{"compound": "Cs₃NpO₆Rb₂", "space_group": "#12", "method": "r²SCAN+SOC", "spin-splitting energy ΔE (VB) [meV]": 0.00, "valence-band linear Rashba/Dresselhaus spin-splitting coefficient [eV Å]": 0.00, "conduction-band spin splitting Δc [meV]": 0.00, "spin-splitting strength α in the conduction band [eV Å]": 0.00}
{"compound": "AlLiPdZr", "space_group": "#216", "method": "r²SCAN+SOC", "spin-splitting energy ΔE (VB) [meV]": 33, "conduction-band spin splitting Δc [meV]": 0.00}
{"compound": "BiLiS₄Sr₂", "space_group": "#74", "method": "r²SCAN+SOC", "spin-splitting energy ΔE (VB) [meV]": 0.00, "valence-band linear Rashba/Dresselhaus spin-splitting coefficient [eV Å]": 0.00, "conduction-band spin splitting Δc [meV]": 0.00, "spin-splitting strength α in the conduction band [eV Å]": 0.00}
{"compound": "CCl₂N₂Pb₂", "space_group": "#12", "method": "r²SCAN+SOC", "spin-splitting energy ΔE (VB) [meV]": 0.00, "valence-band linear Rashba/Dresselhaus spin-splitting coefficient [eV Å]": 0.00, "conduction-band spin splitting Δc [meV]": 0.00, "spin-splitting strength α in the conduction band [eV Å]": 0.00}
{"compound": "CaHfK₂Se₄", "space_group": "#10", "method": "r²SCAN+SOC", "spin-splitting energy ΔE (VB) [meV]": 0.00, "valence-band linear Rashba/Dresselhaus spin-splitting coefficient [eV Å]": 0.00, "conduction-band spin splitting Δc [meV]": 0.00, "spin-splitting strength α in the conduction band [eV Å]": 0.00}
{"compound": "C₁₂H₈O₁₀P₂W₂", "space_group": "#2", "method": "r²SCAN+SOC", "spin-splitting energy ΔE (VB) [meV]": 0.00, "valence-band linear Rashba/Dresselhaus spin-splitting coefficient [eV Å]": 0.00, "conduction-band spin splitting Δc [meV]": 0.00, "spin-splitting strength α in the conduction band [eV Å]": 0.00}
{"compound": "Ag₂KSe₄Ta", "space_group": "#40", "method": "r²SCAN+SOC", "spin-splitting energy ΔE (VB) [meV]": 5, "valence-band linear Rashba/Dresselhaus spin-splitting coefficient [eV Å]": 0.15, "conduction-band spin splitting Δc [meV]": 17}
{"compound": "F₈LiRb₃Zn₂", "space_group": "#164", "method": "r²SCAN+SOC", "spin-splitting energy ΔE (VB) [meV]": 0.00, "valence-band linear Rashba/Dresselhaus spin-splitting coefficient [eV Å]": 0.00, "conduction-band spin splitting Δc [meV]": 0.00, "spin-splitting strength α in the conduction band [eV Å]": 0.00}